PBEsol gives Zr4NbN4 (space group I4/m) an elastic constant C33 of 485.0 GPa, an elastic constant C44 of 114.2 GPa, a Poisson's ratio (Hill average) of 0.256, a longitudinal speed of sound in a polycrystal of 7.572 km/s, a transverse speed of sound in a polycrystal of 4.338 km/s and an elastic Debye temperature of 614.6 K. PET-OMat-S (machine-learned potential) predicts that Co2PtAl4 (space group R-3m) (R-3m ordered phase, 50% dissimilar pairs) has a transverse speed of sound in a polycrystal of 3.338 km/s and an elastic Debye temperature of 459.7 K. HSE06 gives Ti3Si2O (space group C2/m) an energy of formation of -0.99 eV/atom. HSE06 predicts that AgAuIn2Te4 (space group I-4) (remark: doubtful: it includes the strain energy of another functional's geometry) has an energy of formation of -0.37 eV/atom. PET-OMat-S (machine-learned potential) predicts that ZnNi3S4 (space group P-43m) has a lowest optical phonon at the zone centre (negative if imaginary) of 97.61 cm⁻¹. HSE06 predicts that CsBe2I5 (space group C2) has a transverse speed of sound in a polycrystal of 1.125 km/s and an elastic Debye temperature of 108.5 K. r2SCAN gives Ta2TiWCo8 (space group P-4m2) (at 4 GPa) a density of states within about 0.4 eV of the Fermi level of 1.056 states/eV per atom, a spin polarisation near the Fermi level of -12.77 % and a largest spin moment on one atom of 1.508 μB. HSE06 gives Pt4Co4Ge (space group I4/mmm) a calculated band gap of 0.00 eV. MS2 gives SiC (silicon carbide) (space group I-4) a hole mass (harmonic mean over directions) of 0.607 m_e. Experimentally, SiC (phase not stated) has a hole mass of 1 m_e. PET-OMat-S (machine-learned potential) gives Pb5Sn3 (space group P4/mmm) a lowest optical phonon at the zone centre (negative if imaginary) of 13.16 cm⁻¹. PBEsol predicts that SrCaAsN (space group Cmcm) has a density of states within about 0.2 eV of the Fermi level of 0.374 states/eV per atom. HSEsol predicts that K3Ag2AuAs2 (space group C2/m) (+1.2% (001) biaxial strain) has a calculated smallest direct gap of 1.555 eV. rev-vdW-DF2 gives ordered W0.25Mo0.75Se0.75Te1.25 (space group P3m1) (-3% (0001) biaxial strain) a volume of 22.4 Å³/atom. MACE-MPA-0 (machine-learned potential) predicts that ordered K0.5Na0.5Sr0.5Ca0.5I3 (space group R3) (remark: without LO-TO splitting) has a top optical phonon of 148 cm-1. PBEsol gives BiTlSeTe (space group P-6m2) an energy of formation of -0.34 eV/atom. BEEF-vdW predicts that ZrTa2Fe3 (space group P4/mmm) (moments aligned ferromagnetically) has an energy of formation of -0.17 eV/atom.